First-principles data

According to rev-vdW-DF2, CH3CH2CH2C adsorbed on Rh(100) has a shortest bond from adsorbate C to surface Rh of 2.10 Å and a longest C-C bond length within the adsorbate of 1.54 Å.